{"formula": "IrAl", "sg": "Pm-3m", "case": "free-standing 3.03 nm thick (111) film, 35 atomic layers, both faces Al-terminated, 300 K, current along [10-1], by projection on atomic spheres", "xc": "r2SCAN meta-GGA", "fraction of the ballistic conductance carried by layer 31 from the top (Al) [%]": 0.2, "fraction of the ballistic conductance carried by layer 32 from the top (Ir) [%]": 5.7, "fraction of the ballistic conductance carried by layer 33 from the top (Al) [%]": 0.8, "fraction of the ballistic conductance carried by layer 34 from the top (Ir) [%]": 10.6, "fraction of the ballistic conductance carried by layer 35 from the top (Al) [%]": 1.5}
{"formula": "aluminium", "sg": "Fm3̄m", "case": "substrate-free layer, 0.69 nm thick, parallel to the (111) plane, decomposed using atomic-sphere projections, conduction along [101̄] at 300 K, film of 3 atomic planes", "xc": "r2SCAN meta-GGA", "ballistic conductance projected onto layer 1 from the top, normalized to the total [%]": 34.8, "ballistic conductance projected onto layer 2 from the top, normalized to the total [%]": 30.5}
{"formula": "molybdenum monophosphide", "sg": "P6̄m2", "case": "substrate-free layer, 0.84 nm thick, parallel to the (101̄0) plane, asymmetric slab of 6 atomic layers, P-terminated top surface, T = 300 K, transport along [0001], projected onto atomic spheres", "xc": "r2SCAN meta-GGA", "fraction of the ballistic conductance carried by layer 1 from the top (P) [%]": 3.8, "fraction of the ballistic conductance carried by layer 2 from the top (Mo) [%]": 33.8, "fraction of the ballistic conductance carried by layer 3 from the top (P) [%]": 2.0, "fraction of the ballistic conductance carried by layer 4 from the top (Mo) [%]": 17.5, "fraction of the ballistic conductance carried by layer 5 from the top (P) [%]": 2.1, "fraction of the ballistic conductance carried by layer 6 from the top (Mo) [%]": 40.8}
{"formula": "scandium trialuminide", "sg": "Pm3̄m", "case": "substrate-free layer, 0.71 nm thick, parallel to the (111) plane, 3 layers of atoms, upper face decorated with ordered fluorine adatoms (3.5 nm⁻²), J ∥ [101̄], T = 300 K, decomposed by projected weight in spheres around the atoms", "xc": "r2SCAN meta-GGA", "fraction of the ballistic conductance carried by the adsorbed F atoms [%]": 1.2, "relative contribution of atomic layer 1 from the top (aluminum and scandium) to the ballistic conductance [%]": 28.1, "relative contribution of atomic layer 2 from the top (aluminum and scandium) to the ballistic conductance [%]": 39.2, "relative contribution of atomic layer 3 from the top (aluminum and scandium) to the ballistic conductance [%]": 31.5}
{"formula": "cobalt disilicide", "sg": "Fm3̄m", "case": "substrate-free layer, 0.61 nm thick, parallel to the (111) plane, 6-atomic-layer slab, Si-terminated on both sides, unrelaxed spacing of 0.77 Å to the subsurface Co layer, ordered H adlayer (8.2 atoms/nm²) on the top surface, T = 300 K, transport along [101̄], projected onto atomic spheres", "xc": "r2SCAN meta-GGA", "fraction of the ballistic conductance carried by the adsorbed H atoms [%]": 0.6, "fraction of the ballistic conductance carried by layer 1 from the top (Si) [%]": 5.5, "fraction of the ballistic conductance carried by layer 2 from the top (Co) [%]": 27.1, "fraction of the ballistic conductance carried by layer 3 from the top (Si) [%]": 4.6, "fraction of the ballistic conductance carried by layer 4 from the top (Si) [%]": 6.7, "fraction of the ballistic conductance carried by layer 5 from the top (Co) [%]": 47.8}
{"formula": "platinum", "sg": "Fm3̄m", "case": "substrate-free layer, 2.94 nm thick, parallel to the (111) plane, decomposed using atomic-sphere projections, conduction along [101̄] at 300 K, film of 13 atomic planes", "xc": "DFT (PBEsol)", "ballistic conductance projected onto layer 1 from the top, normalized to the total [%]": 7.1, "ballistic conductance projected onto layer 2 from the top, normalized to the total [%]": 8.2, "ballistic conductance projected onto layer 3 from the top, normalized to the total [%]": 7.7, "ballistic conductance projected onto layer 4 from the top, normalized to the total [%]": 7.8, "ballistic conductance projected onto layer 5 from the top, normalized to the total [%]": 7.6, "ballistic conductance projected onto layer 6 from the top, normalized to the total [%]": 7.7}
{"formula": "nickel monoaluminide", "sg": "Pm3̄m", "case": "substrate-free layer, 1.29 nm thick, parallel to the (100) plane, thickness 9 atomic layers, two Al-terminated surfaces, plus an ordered top-side N adlayer, areal density 6.1 at./nm², T = 300 K, I ∥ [010], resolved by atomic-sphere weights", "xc": "r2SCAN meta-GGA", "fraction of the ballistic conductance carried by layer 6 from the top (Ni) [%]": 19.7, "fraction of the ballistic conductance carried by layer 7 from the top (Al) [%]": 1.9, "fraction of the ballistic conductance carried by layer 8 from the top (Ni) [%]": 20.5, "fraction of the ballistic conductance carried by layer 9 from the top (Al) [%]": 3.5}
{"formula": "NiSi", "sg": "Pnma", "case": "free-standing 1.84 nm thick (010) film, 11 atomic layers, with 3.5 F atoms/nm² adsorbed in an ordered layer on the top face, 300 K, current along [100], by projection on atomic spheres", "xc": "r2SCAN meta-GGA", "fraction of the ballistic conductance carried by the adsorbed F atoms [%]": 0.2, "relative contribution of atomic layer 1 from the top (nickel and silicon) to the ballistic conductance [%]": 10.5, "relative contribution of atomic layer 2 from the top (nickel and silicon) to the ballistic conductance [%]": 8.4, "relative contribution of atomic layer 3 from the top (nickel and silicon) to the ballistic conductance [%]": 8.0, "relative contribution of atomic layer 4 from the top (nickel and silicon) to the ballistic conductance [%]": 8.2, "relative contribution of atomic layer 5 from the top (nickel and silicon) to the ballistic conductance [%]": 8.6}